First-principles data

[r²SCAN + one-dimensional multiphonon theory with HSE06 coupling] 4H-SiC (P63mc), F on C's site next to a vacancy of Si, on the hexagonal site of C and the quasi-cubic site of Si, net spin 1 μB at charge 0 and 0 μB at charge -1 (remark: such values missed their lab check badly, and real capture can be far faster): direct multiphonon electron capture cross-section at 300 K, charge state 0 = 1.2e-18 cm²
[DFT-r2SCAN] atom of sulfur replacing nickel at the coincidence interface joining the (110) face of NiAl to the (0001) face of ruthenium, substituting on the most compressed Ni site, one solute atom per 0.93 nm², matched at 8:15 surface cells, rotated by 30°, Ru strained by -0.2% and -2.2% (remark: not checked against measurements; an idealized interface, with no sites tried inside the Ru): E_seg vs. substitutional solute in bulk NiAl (E_seg < 0: segregation favored) = -0.22 eV